Calculated properties

HF-mediated hydrolytic cleavage of the Si–Si bond of the silicon model cluster Si(OH)3-SiH3 in water, microsolvated by 3 extra waters, 1 mol/L etchant, associative route; ωB97M-V/C-PCM//B3LYP-D4 (remark: this method missed its lab check); ΔG(separated reactants → reactant complex) at 25 °C: 21.9 kJ mol⁻¹; free energy of the adduct intermediate relative to the isolated reactants at 25 °C: 66.8 kJ mol⁻¹; G_rel of TS2 (Si–Si scission + 5 H transfers, 25 °C, zero at isolated reactants): 112.4 kJ mol⁻¹; ΔG(separated reactants → product complex) at 25 °C: -92.5 kJ mol⁻¹
aqueous cleavage of the B-O bond of B(OH)2-OPO(OH)2 (a cluster model of borophosphosilicate glass) by water, neat H₂O, associative path, 3 added explicit H₂O; r2SCAN-D4/SMD//B3LYP-D4 (remark: this method missed its lab check); ΔG(separated reactants → reactant complex) at 25 °C: -22.3 kJ mol⁻¹; free energy of the B–O bond-forming transition state TS1 relative to the isolated reactants at 25 °C: 5.6 kJ mol⁻¹; relative free energy ΔG of the adduct IM1 at 25 °C (separated reactants taken as zero): -6.7 kJ mol⁻¹; Gibbs free energy change from the separated reactants to the second intermediate, an adduct, at 25 °C: -11.3 kJ mol⁻¹; Gibbs free energy of TS3 (B-O bond cleavage) relative to the separated reactants at 25 °C: -2.0 kJ mol⁻¹; ΔG(separated reactants → product complex) at 25 °C: -37.1 kJ mol⁻¹
Si–O bond-breaking reaction of the SiO2 model cluster Si(OH)3-OSiH3 with HF and AcOH in water, 3 extra explicit H2O, [preassociated etchant] = 1 M, associative mechanism; ωB97M-V/SMD//B3LYP-D4 (remark: this method missed its lab check); ΔG(separated reactants → reactant complex) at 25 °C: 20.2 kJ mol⁻¹; free energy of the Si–F bond-forming transition state TS1 relative to the isolated reactants at 25 °C: 46.2 kJ mol⁻¹; relative free energy ΔG of the adduct IM1 at 25 °C (separated reactants taken as zero): 37.2 kJ mol⁻¹; G(TS3, 2 H transfers) − ΣG(isolated reactants) at 25 °C: 44.7 kJ mol⁻¹; ΔG(INT3, adduct) vs. separated reactants at 25 °C: 38.2 kJ mol⁻¹; ΔG(separated reactants → product complex) at 25 °C: 6.2 kJ mol⁻¹
acid hydrolysis of the Al–O bond in the Al2O3 cluster model AlF2(H2O)-OAl(OH)2(H2O) by aqueous H3O⁺, explicit solvation by 3 extra waters, 1 molar etchant, hydrolytic mechanism; LC-ωPBE-D3(BJ)/SMD//B3LYP-D4 (remark: this method missed its lab check; includes the metal's uptake of water; the metal may hold too few waters; forms with a further bridge, which can be much lower, were left out); ΔG(separated reactants → reactant complex) at 25 °C: -34.5 kJ mol⁻¹; activation free energy ΔG‡ for breaking the Al-O bond at 25 °C (referenced to infinitely separated reactants): 19.7 kJ mol⁻¹; ΔG(separated reactants → product complex) at 25 °C: -9.4 kJ mol⁻¹